First-principles data

* tetragonal WCaSr2O6, tungsten on the calcium site (WCa): r2SCAN with HSE06 band edges (remark: further charges may be stable; The perfect crystal gains by a distortion that a defect or a carrier set off in another calculation, so it is probably unstable at 0 K, and these numbers are for the undistorted form) number of unpaired electrons per defect of charge +5 1, number of unpaired electrons per defect of charge +4 0.00, number of unpaired electrons per defect of charge +3 1
* cubic In2ZnS4, sulfur interstitial (S(i)): r2SCAN with HSE06 band edges (remark: further charges may be stable) number of unpaired electrons per defect of charge +4 0.00, number of unpaired electrons per defect of charge +3 1, number of unpaired electrons per defect of charge +2 0.00, number of unpaired electrons per defect of charge 0 0.00
* K2NiF4-type Ca2GeO4, aluminum dopant on a germanium site (AlGe): r2SCAN with HSE06 band edges (remark: further charges may be stable) number of unpaired electrons per defect of charge 0 1, number of unpaired electrons per defect of charge -1 0.00
* 4H-SiC [P63mc, no. 186], rhenium dopant on a carbon site (ReC), site 2a: 0 0 0.19: r2SCAN with HSE06 band edges (remark: further charges may be stable) number of unpaired electrons per defect of charge +3 0.00, number of unpaired electrons per defect of charge +2 1, number of unpaired electrons per defect of charge +1 2, number of unpaired electrons per defect of charge 0 1, number of unpaired electrons per defect of charge -1 0.00
* 3R β-CuSCN, nitrogen on the sulfur site (NS): r2SCAN with HSE06 band edges number of unpaired electrons per defect of charge 0 1, number of unpaired electrons per defect of charge -1 0.00
* triclinic Mg2B2O5, germanium dopant on a boron site (GeB), 2i site at (0.16, 0.12, 0.83): r2SCAN with HSE06 band edges (remark: further charges may be stable) number of unpaired electrons per defect of charge +1 0.00, number of unpaired electrons per defect of charge 0 1, number of unpaired electrons per defect of charge -1 0.00
* chalcopyrite CuBS2, vacancy on the boron sublattice (VB): r2SCAN with HSE06 band edges number of unpaired electrons per defect of charge +1 0.00, number of unpaired electrons per defect of charge 0 1, number of unpaired electrons per defect of charge -1 0.00, number of unpaired electrons per defect of charge -2 1, number of unpaired electrons per defect of charge -3 0.00
* AgGa2AsSe2 [I-4m2], As on Se's site: r2SCAN+rVV10 with HSE06 band edges (remark: further charges may be stable) number of unpaired electrons per defect of charge 0 1, number of unpaired electrons per defect of charge -1 0.00
* BaSi6N8 [Imm2, no. 44], vacancy on the nitrogen sublattice (VN), 4c lattice site at (0.22, 0, 0.54) in reduced coordinates: r2SCAN with HSE06 band edges number of unpaired electrons per defect of charge +2 1, number of unpaired electrons per defect of charge +1 0.00, number of unpaired electrons per defect of charge 0 1, number of unpaired electrons per defect of charge -1 0.00, number of unpaired electrons per defect of charge -2 1
* Zn3TeS2 [Cc, no. 9], nickel dopant on a zinc site (NiZn), site 4a: 0.04 0.4 0.03: r2SCAN with HSE06 band edges number of unpaired electrons per defect of charge +1 3, number of unpaired electrons per defect of charge 0 2, number of unpaired electrons per defect of charge -1 1
* K3Ag3As2 [R-3m], Sr on Ag's site: r2SCAN+rVV10 with HSE06 band edges number of unpaired electrons per defect of charge +1 0.00, number of unpaired electrons per defect of charge 0 1
* BaGe4O9 [P321, no. 150], aluminum dopant on a germanium site (AlGe), site 1a: 0 0 0: r2SCAN with HSE06 band edges number of unpaired electrons per defect of charge +1 2, number of unpaired electrons per defect of charge 0 1, number of unpaired electrons per defect of charge -1 0.00